{"compound": "α-quartz GeO2", "system": "Si_Ge–Y_Ge center, 0 charge state, S = 1/2, symmetry close to C1", "method": "DD-PBE0 on HSE06 geometries", "remark": "a lower, rearranged state exists", "total germanium spin population [electrons]": -0.01, "total oxygen spin population [electrons]": 1.01, "total silicon spin population [electrons]": 0.00, "total yttrium spin population [electrons]": -0.01}
{"compound": "4H-SiC", "space_group": "P6_3mc", "system": "Al_Si–B_C center, 4H polytype, charge +1, spin 1/2, on the hexagonal site of Si and the quasi-cubic site of C, about Cs symmetry, nucleus: Si with 4 C at 1.88 to 1.89 Å, 4.74 Å from the atom with the most spin, mean of 2 alike", "method": "PBEsol on HSE06 geometries", "remark": "this charge is never the stable one; probably depends on the cell's size", "site spin magnetisation (Voronoi-cell integration) [electrons]": 0.007}
{"compound": "bare Ru(0001)", "system": "ordered monolayer of the amine C10H6F17N (R-NH2 → RNH2*, R = 1H,1H,2H,2H-perfluorodecyl), 3.17 molecules per nm², 2 per cell", "method": "optB88-vdW on rev-vdW-DF2 geometries", "remark": "not checked against measurements; noisy by about 0.05 eV", "bare-substrate work function [eV]": 5.32}
{"compound": "OH-terminated α-cristobalite SiO2(101) bearing 4.9 single Si–OH groups per square nanometer", "system": "Cl atom (in Cl3H2NTa; bonded to Ta; accepting an H bond from O; one of 3 alike) of the adsorbed product of the step O-TaCl4* + NH3 → O-TaCl3(NH2)* + HCl (earlier: TaCl5 binds at O-H and loses Cl as HCl), adsorbate coverage of 0.61 per nm²", "method": "r2SCAN ΔSCF on r2SCAN+rVV10 geometries", "remark": "not checked against measurements; the product may have lower forms", "Cl 2p3/2 core-electron binding-energy shift relative to molecular TaCl5 in the gas phase, Cl bound to Ta, mean over 5 atoms [eV]": -1.36, "initial-state contribution to the Cl 2p3/2 core-level shift relative to Cl bonded to Ta in gaseous TaCl5, a mean over 5 such atoms [eV]": -0.84, "core-hole screening (final-state) term of the Cl 2p3/2 shift relative to Cl bonded to Ta in gaseous TaCl5, a 5-atom average [eV]": -0.52}
{"compound": "dissociation of adsorbed Si2Cl6 into 2 adsorbed SiCl3 on the Si-terminated TaSi2(10-12) surface precovered with 7.9 Cl per nm²", "system": "lateral cell area: 1.53 nm²", "method": "r2SCAN+rVV10//rev-vdW-DF2", "remark": "the same calculation in rev-vdW-DF2 missed its lab check on clean surfaces' barriers; the surface itself rearranges; the layer rearranges into a lower form than its reference; an adsorbed state may be short-lived; the barrier may be too high, as the path starts above the reactants' lowest state; counts from the reactant's rearranged layer; the top may be too high, as its layer is in a higher form than the reactant's; may include a further rebuilding of the surface; DFT didn't follow the whole path", "forward activation barrier from the adsorbed reactant [eV]": 2.98}
{"compound": "w-ZnS:Ca with Ca at 41.7% of cation sites", "system": "stress-free, Zn28Ca20S48 SQS supercell, one configuration, monodomain", "method": "DFT (PBEsol)", "remark": "not checked against measurements", "d33,f of a substrate-clamped film along the c axis [pm/V]": 19.70}
{"compound": "amorphous In-Ga oxide (In:Ga = 2:1)", "system": "Ga atom (bonded to 4 O at 1.81 to 1.89 Å), defect-free, quenched sample 8", "method": "r2SCAN meta-GGA", "remark": "such values missed their lab check; a learned potential made the glass", "⁷¹Ga NMR quadrupolar coupling parameter C_Q [MHz]": 21.5, "electric-field-gradient (EFG) asymmetry η": 0.59}
{"compound": "Ni3Si", "space_group": "Pm-3m", "system": "Ar trapped at a vacancy of Si, argon with 12 Ni in its first coordination shell", "method": "r2SCAN meta-GGA", "nearest Ar–Ni separation [angstrom]": 2.60, "d(Ar–V_Si) with the vacancy at the nearest ideal Si site [angstrom]": 0.00}
{"compound": "initial complex formed between NiCl2 and SiHCl in the gas phase en route to the insertion product Ni(SiHCl2)Cl", "system": "triplet spin state", "method": "ωB97X-D3(BJ)", "nickel–chlorine distance for the bond that the reaction cleaves [angstrom]": 2.25, "nickel-chlorine bond order from Mayer analysis for the bond that the reaction breaks": 0.63, "r(Ni–Si) for the bond made in the reaction [angstrom]": 3.13, "MBO(Ni–Si) for the bond formed during the reaction": 0.05, "r(Si–Cl) for the bond made in the reaction [angstrom]": 2.31, "MBO(Si–Cl) for the bond formed during the reaction": 0.65}
{"compound": "Ni2Al3", "space_group": "P-3m1", "system": "vacancy-mediated Co diffusion, substitutional on the Al site, paired with V_Al", "method": "optB86b-vdW on r2SCAN geometries", "remark": "not checked against measurements; an upper bound; activation energies built on it missed their lab check", "migration barrier within the (001) plane [eV]": 1.10, "upper bound on the migration barrier for three-dimensional diffusion [eV]": 1.32, "highest saddle-point energy for solute jumps, relative to the most stable solute–vacancy pair [eV]": 1.10}
{"compound": "SiH2Cl on Co/Si-terminated CoSi(100) in the presence of preadsorbed silicon (13.7 × 10¹⁴ atoms/cm²)", "system": "lateral cell area: 1.17 nm²", "method": "RPBE//rev-vdW-DF2", "remark": "the same calculation in rev-vdW-DF2 missed its lab check on clean surfaces", "E_f [SiH4(g)/HCl(g)/H2(g) reference] [eV]": -1.25, "change in adsorbate binding energy from the clean surface (positive = weakened, negative = strengthened) [eV]": 0.14}
{"compound": "MoOCl4(a) → MoOCl3(a) + Cl(a) on Si-terminated Mo3Si(110) predosed to a coverage of 14.8 H atoms/nm²", "system": "lateral cell area: 1.35 nm²", "method": "harmonic transition-state theory on r2SCAN+rVV10//rev-vdW-DF2", "remark": "the same calculation in rev-vdW-DF2 missed its lab check on clean surfaces' barriers; the layer rearranges into a higher form than its reference, and a lower one may exist; it may split as it lands; the saddle has no imaginary mode on a rigid slab; may be too fast, as any rise to the separated fragments isn't counted", "base-10 logarithm of the forward reaction rate constant in s⁻¹ at 200 °C": 11.1, "base-10 logarithm of the forward reaction rate constant in s⁻¹ at 300 °C": 11.4, "base-10 logarithm of the forward reaction rate constant in s⁻¹ at 400 °C": 11.6}
{"compound": "the reaction W(CH3)6* → W(CH3)5* + CH3* on Si-terminated tetragonal WSi2(112) precovered with 7.2 H per nm²", "system": "1.24 nm² cell", "method": "optB88-vdW//rev-vdW-DF2", "remark": "the same calculation in rev-vdW-DF2 missed its lab check on clean surfaces' barriers", "forward activation barrier from the adsorbed reactant [eV]": 0.83, "ΔE_TS relative to the clean surface (gas-phase reference for both) [eV]": 0.56}
{"compound": "the reaction Ir(acac)3* → Ir(CH3C(O)CC(CH3)O)(acac)2* + H* on Ir(211) precovered with 5.5 CO per nm²", "system": "1.82 nm² cell, acac: acetylacetonate", "method": "optB88-vdW//rev-vdW-DF2", "remark": "the same calculation in rev-vdW-DF2 missed its lab check on clean surfaces' barriers; any barrier to entering the layer is left out", "transition-state energy relative to the gas-phase reactant [eV]": -1.75}
{"compound": "reaction PtCl2(CO)2* → PtCl(CO)2* + Cl* on Si-terminated PtSi(011) (axes b < a < c) precovered with 15.8 Si per nm²", "system": "lateral cell area: 1.58 nm²", "method": "optB88-vdW//rev-vdW-DF2", "remark": "the same calculation in rev-vdW-DF2 missed its lab check on clean surfaces' barriers; the surface itself rearranges; an adsorbed state may be short-lived; the barrier may be too high, as the path starts above the reactants' lowest state; the saddle has no imaginary mode on a rigid slab; the search may have missed a lower arrangement of the layer; the saddle is mainly another motion than the bond's breaking", "forward activation barrier from the adsorbed reactant [eV]": 0.36}
{"compound": "bare Cu(100)", "system": "ordered monolayer of the phosphonic acid C12H24F3O3P (R-PO(OH)2 → RPO3H* + ½ H2, R = 12,12,12-trifluorododecyl)", "method": "r2SCAN+rVV10 on rev-vdW-DF2 geometries", "remark": "not checked against measurements; a small difference, which magnifies errors", "differential reaction energy per molecule from 3.16 to 3.94 molecules/nm² (negative = favorable) [eV]": -3.5, "differential reaction energy per molecule from 3.94 to 4.51 molecules/nm² (negative = favorable) [eV]": -3.3}
{"compound": "Pd(111) with adsorbed H2O2 and no other surface species or termination layer", "system": "coverage 0.95 per nm², reacted: split into 2 × OH (on Pd), 1 O-O bond opened", "method": "RPBE", "remark": "the same calculation in r2SCAN+rVV10 missed its lab check; other products may be lower", "energy change on reactive adsorption of the gas-phase molecule (negative if exothermic) [eV]": -1.78}
{"compound": "zinc-blende SiGe", "space_group": "F-43m", "system": "point defect Ni_Si, ordered phase of the alloy, minimum-energy defect configuration at each q", "method": "HSE06 hybrid DFT", "remark": "the same atoms are lower as another defect; the spin is unsure; not checked against measurements", "lowest principal value of the force dipole tensor at defect charge q = 0 (positive when it dilates the crystal) [eV]": -6.3, "intermediate principal elastic dipole component, charge 0 (sign convention: positive = expansive) [eV]": 0.1, "largest principal value of the elastic dipole tensor in charge state 0 (positive for lattice expansion) [eV]": 0.1}
{"compound": "unsupported 5-cation-layer ZrO2 (100) slab cleaved from the centrosymmetric orthorhombic Pbcn phase", "system": "indices in the a, b, c = 5.0, 5.6, 5.2 Å setting, adsorbate-free", "method": "r2SCAN+rVV10", "remark": "not checked against measurements; the Pbcn crystal isn't quite a minimum; it may have no barrier to the lower form; only metastable", "relative energy (vs. this slab's lowest-energy structure found) [meV per cation]": 198}
{"compound": "amorphous mixed oxide of indium, gallium and zinc in the atomic proportions 10:1:1", "system": "In atom (bonded to 6 O at 2.10 to 2.34 Å), melt-quench model no. 7, without defects", "method": "HSE06 on r2SCAN geometries", "remark": "such values missed their lab check, which had only other elements; a learned potential made the glass", "¹¹⁵In nuclear quadrupole coupling constant (C_Q) [MHz]": 135}
{"compound": "insertion reaction AlH(CH3)2 + GeH2 → AlH(GeH2CH3)(CH3) in the gas phase", "method": "PW6B95-D3(BJ)//ωB97X-D3(BJ)", "ΔH of reaction at 298 K [kJ/mol]": -159.4}
{"compound": "β-Ga2O3 (C2/m) with Bi on 8.33% of the Ga sites (3.2×10²¹ cm⁻³)", "system": "periodic array of neutral dopants, site beside 6 O, at the undoped r2SCAN lattice, no spin-orbit coupling", "method": "r2SCAN meta-GGA", "remark": "not checked against measurements", "CB group velocity divided by that of the pristine host, corrected for supercell folding and taken at the level one electron per impurity atom would reach": 0.87, "spectral weight retained by the unfolded CB at the energy that one electron per dopant would fill it to [%]": 68, "proportion of conduction-band wavefunction weight on Bi sites at E_F assuming one electron per dopant [%]": 7.5, "projection of the pristine host conduction band onto the atom the dopant replaces, at the Fermi energy assuming one electron per dopant [%]": 4.0}
{"compound": "TaN", "space_group": "P-6m2", "system": "Na migration by the vacancy mechanism, on Ta's site, paired with a vacancy of Ta", "method": "optB86b-vdW on r2SCAN geometries", "remark": "the same calculation in r2SCAN missed its lab check; a structure wasn't relaxed in its final electronic state", "E_a for diffusion at constant c_v [eV]": 2.15}
{"compound": "isolated Ag adatom on Au(111) under 1.5% biaxial compressive strain", "method": "RPBE", "remark": "not checked against measurements", "adatom migration barrier for hopping in the most favourable direction [eV]": 0.064}